Calculated properties

| Compound | Space group | Case | Theory | Magnetic moment [μ_B/atom] | lab value |
|---|---|---|---|---|---|
| PrAsTe | Pnma | - | HISS | 0.67 | - |
| VAl<sub>5</sub> | P6<sub>3</sub>22 | - | HSE06 hybrid DFT | 0.17 | - |
| B1 NpS | - | - | MS-PBEl | 2.02 | - |
| Tl<sub>2</sub>CrF<sub>6</sub> | P-3m1 | - | r2SCAN meta-GGA | 0.22 | - |
| Cu<sub>2</sub>ZrF<sub>8</sub> (101) | I422 | 14.1 Å film | r2SCAN+D3(BJ)-ATM | 0.18 | - |
| Co<sub>2</sub>Ag<sub>3</sub>Cu (11-20) | P3m1 | 8.1 Å film | DFT (PBEsol) | 0.55 | - |
| Co<sub>3</sub>Ni<sub>2</sub>Ag (11-20) | P-6m2 | 3.8 Å film | DFT (PBEsol) | 1.17 | - |
| NiPt | P2/m | - | HSE06 hybrid DFT | 0.68 | NiPt (disordered, Fm-3m): saturation moment per atom 0.25 μB (disordered, vibrating sample magnetometer) |
| YTiF6 | Fm-3m | - | r2SCAN meta-GGA | 0.12 | - |
| Co<sub>2</sub>PtNi<sub>3</sub> (010) | Amm2 | 5.1 Å film | r2SCAN meta-GGA | 1.17 | - |
| Pr2BiO2 | I4/mmm | - | r2SCAN meta-GGA | 0.80 | - |
| GdNbO4 | I41/a | (001) surface, 8.3 Å film | HSEsol | 1.17 | - |
| Co3Pd | I4/mmm | - | TM | 1.43 | - |
| CoPt3Ni3 | R3m | - | GAM | 0.71 | - |
| MnRuNiAl (110) | F-43m | 8.2 Å film | r2SCAN meta-GGA | 1.06 | - |
| FeCo5 | Cmmm | (010) surface, 15.8 Å film | DFT (PBEsol) | 1.79 | - |